PBEsol gives orthorhombic BeGaAlO₄ (space group Pnma, No. 62) a modulus of elasticity in shear of 123 GPa and a Young modulus of 311 GPa. r2SCAN gives TiSnO4 (space group P2/c) a modulus of elasticity in shear of 97 GPa and a Young modulus of 253 GPa. r2SCAN gives Nb9O (space group P-3m1) a modulus of elasticity in shear of 52 GPa and a Young modulus of 142 GPa. r2SCAN predicts that tetragonal Cu₂W₄O₁₁Te₂ (space group I4/mmm, No. 139) has a modulus of elasticity in shear of 65 GPa and a Young modulus of 167 GPa. r2SCAN+rVV10 gives orthorhombic CaBe₂As₂ (space group Pnma, No. 62) a modulus of elasticity in shear of 47 GPa and a Young modulus of 116 GPa. r2SCAN gives Li2IrO3 (space group P21/m) a modulus of elasticity in shear of 69 GPa and a Young modulus of 176 GPa. r2SCAN gives cubic Mn₆SnO₈ (space group Fm3̄m, No. 225) a modulus of elasticity in shear of 57 GPa and a Young modulus of 150 GPa. r2SCAN gives hexagonal AcB₆ (space group P6̄m2, No. 187) a modulus of elasticity in shear of 65 GPa and a Young modulus of 165 GPa. PBEsol gives cubic BiPtSe (space group P2₁3, No. 198) a modulus of elasticity in shear of 36 GPa and a Young modulus of 96 GPa. r2SCAN gives NaPt (space group P4/mmm) a modulus of elasticity in shear of 37 GPa and a Young modulus of 98 GPa. PBEsol predicts that tetragonal Pr₂Ru₃Ge₅ (space group P4/mnc, No. 128) has a modulus of elasticity in shear of 74 GPa and a Young modulus of 190 GPa. r2SCAN gives monoclinic Fe₁₃O₂₀ (space group P2₁/c, No. 14) a modulus of elasticity in shear of 84 GPa and a Young modulus of 221 GPa. r2SCAN predicts that MgZn2Be3S6 (space group Pna21) has a modulus of elasticity in shear of 44 GPa and a Young modulus of 112 GPa. r2SCAN+rVV10 gives monoclinic CrSiTeO₈ (space group P2₁/c, No. 14) a modulus of elasticity in shear of 25 GPa and a Young modulus of 59 GPa. r2SCAN+U gives tetragonal MgTiVO₄ (space group P4₁22, No. 91) a modulus of elasticity in shear of 63 GPa and a Young modulus of 167 GPa. r2SCAN gives RaBaWO5 (space group Pnma) a modulus of elasticity in shear of 45 GPa and a Young modulus of 115 GPa. r2SCAN predicts that Sr6Cr2Ge3WO18 (space group P-3m1) has a modulus of elasticity in shear of 116 GPa and a Young modulus of 287 GPa. r2SCAN+rVV10 gives monoclinic Mg₃SnO₂(PO₄)₂ (space group P2₁/c, No. 14) a modulus of elasticity in shear of 58 GPa and a Young modulus of 149 GPa. r2SCAN predicts that hexagonal Er₆RuPd₂ (space group P6̄2m, No. 189) has a modulus of elasticity in shear of 13 GPa and a Young modulus of 37 GPa. r2SCAN gives monoclinic niobium oxyphosphate (space group P2₁/c, No. 14) a modulus of elasticity in shear of 53 GPa and a Young modulus of 122 GPa. r2SCAN gives scheelite-type lutetium arsenate a modulus of elasticity in shear of 84 GPa and a Young modulus of 216 GPa. r2SCAN+rVV10 predicts that CuHgZnAlTe4 (space group I-4) has a modulus of elasticity in shear of 22 GPa and a Young modulus of 58 GPa. r2SCAN gives cubic TaIrSi (space group F4̄3m, No. 216) a modulus of elasticity in shear of 94.7 GPa and a Young modulus of 250 GPa. PBEsol gives monoclinic Ba₂Pt₉Si₅Sb (space group C2, No. 5) a modulus of elasticity in shear of 23 GPa and a Young modulus of 65 GPa.